Calculated properties

tetragonal Ir3Fe [P4/mmm, tetragonal], +2.25% (001) biaxial strain by BEEF-vdW => calculated band gap Eg 0.00 eV
orthorhombic CdSr2Sb2 [Cmc21, orthorhombic], uniaxially strained by -0.5% along [001] by DFT-HSE06 (remark: without LO-TO splitting) => highest optical phonon frequency at Γ 153 1/cm
C [Fd-3m], +2.4% uniaxial strain along [111] by DFT-HSE06 => calculated band gap Eg 5.29 eV; vs measured: unstrained C (diamond, Fd-3m): band gap = 5.48 eV (0 K)
orthorhombic Ag3Ru3W2 [Amm2, orthorhombic] by PET-OMAD-S (machine-learned potential) => Hill-averaged shear modulus GH 85.56 GPa, Young's modulus E in the Hill approximation 224.7 GPa, Poisson's ratio from the Hill-averaged bulk and shear moduli 0.313, longitudinal wave speed cL in a polycrystal 4.777 km/s, vt (polycrystal) 2.493 km/s, Debye temperature ΘD from the average sound velocity 336.8 K
hexagonal CuLuGe [P63/mmc, hexagonal], at the lattice parameters of LuCuSi by r2SCAN+SOC => density of states within about 0.2 eV of the Fermi energy 0.326 states/eV per atom
monoclinic NbTa2GeSi5 [C2, monoclinic] by rVV10 (remark: doubtful: it includes the strain energy of another functional's geometry) => formation energy from the elements -0.30 eV/atom
tetragonal LaMg4Si3 [P4/mmm, tetragonal] by r2SCAN+SOC => volume 21.4 Å^3/atom
ZrGe2S2Se4 [C2], on the lattice of ZrHf2S2Se4 by DFT-PBEsol => density of states within about 0.2 eV of the Fermi energy 0.320 states/eV per atom
Sr4PoS3 [Pm-3m] by DFT-PBEsol => formation energy from the elements -1.90 eV/atom
orthorhombic W3Ti5 [Cmmm, orthorhombic] by PET-MAD-S 1.6 (machine-learned potential) => Hill-averaged shear modulus GH 33.16 GPa, Young's modulus E in the Hill approximation 93.09 GPa, Poisson's ratio from the Hill-averaged bulk and shear moduli 0.404, longitudinal wave speed cL in a polycrystal 4.512 km/s, vt (polycrystal) 1.813 km/s, Debye temperature ΘD from the average sound velocity 241.2 K
rhombohedral ordered Sn0.25Si0.25Ge0.5 [R3m, rhombohedral], +1.5% (0001) biaxial strain by DFT-PBEsol => volume 25.3 Å^3/atom
rhombohedral ordered MgS0.2Se0.8 [R3m, rhombohedral] by DFT-PBEsol => elastic constant C13 33.73 GPa, elastic constant C33 80.89 GPa, elastic constant C44 13.23 GPa, Poisson's ratio from the Hill-averaged bulk and shear moduli 0.357, longitudinal wave speed cL in a polycrystal 4.774 km/s, vt (polycrystal) 2.249 km/s